DFT results

[GGA-PBEsol] SrAuCd (space group Pnma, no. 62), relaxed using the r2SCAN functional, b the shortest axis and c the longest: average carrier speed at the Fermi level = 5.97 ×10⁵ m/s
[GGA-PBEsol] Sr10Al4Si6O (space group Immm, no. 71), relaxed using the r2SCAN functional, a the shortest axis and c the longest: average carrier speed at the Fermi level = 3.16 ×10⁵ m/s
[HSE] Lu2MgGe2 (space group P4/mbm, no. 127), cell and coordinates from the r²SCAN meta-GGA: average carrier speed at the Fermi level = 6.43 ×10⁵ m/s
[HSE] Zr2PbC MAX phase, cell and coordinates from the r²SCAN meta-GGA: average carrier speed at the Fermi level = 7.82 ×10⁵ m/s
[GGA-PBEsol] ZrNi2Al5 (space group I4/mmm), r2SCAN structure: average carrier speed at the Fermi level = 5.80 ×10⁵ m/s
[GGA-PBEsol] TiCuSi (space group Pnma, no. 62), relaxed using the r2SCAN functional, b the shortest axis and c the longest: average carrier speed at the Fermi level = 2.45 ×10⁵ m/s
[LAK] KZrS2 (space group R-3m, no. 166), cell and coordinates from the r²SCAN meta-GGA (remark: the lattice has imaginary phonons at 295 K in one or more functionals): average carrier speed at the Fermi level = 5.25 ×10⁵ m/s
[r²SCAN] Au (space group Fm-3m), r2SCAN structure: average carrier speed at the Fermi level = 14.5 ×10⁵ m/s
[r²SCAN with spin–orbit coupling] YPb2 (space group Cmcm, no. 63), relaxed using the r2SCAN functional, c the shortest axis and b the longest: average carrier speed at the Fermi level = 6.34 ×10⁵ m/s
[LAK] NbNiB (space group Cmcm), r2SCAN structure, axes c < a < b: average carrier speed at the Fermi level = 3.78 ×10⁵ m/s
[LAK] Ca2Pt2In (space group C2/c, no. 15), r2SCAN-relaxed structure, b < c < a: average carrier speed at the Fermi level = 5.29 ×10⁵ m/s
[GGA-PBEsol] Ni2SbTe2 (space group P6_3/mmc, no. 194), cell and coordinates from the r²SCAN meta-GGA (remark: without dispersion, so weakly bound layers or chains may lie too far apart): average carrier speed at the Fermi level = 4.75 ×10⁵ m/s
[HSE] PdBe12 (space group I4/mmm, no. 139), cell and coordinates from the r²SCAN meta-GGA: average carrier speed at the Fermi level = 7.53 ×10⁵ m/s
[r²SCAN] C54 titanium digermanide, relaxed using the r2SCAN functional, a the shortest axis and c the longest: average carrier speed at the Fermi level = 7.33 ×10⁵ m/s
[r²SCAN] Re3B (space group Cmcm, no. 63), r2SCAN cell and atomic positions, with b > c > a: average carrier speed at the Fermi level = 5.13 ×10⁵ m/s
[r²SCAN] La3Pt3Bi4 (space group I-43d), r2SCAN structure (remark: without dispersion, so weakly bound layers or chains may lie too far apart): average carrier speed at the Fermi level = 2.05 ×10⁵ m/s